tetragonal Sm-Ir-Sn compound SmIr2Sn2 (space group I4/mmm) / PBEsol / lowest optical phonon at the zone centre (negative if imaginary) 66.13 cm⁻¹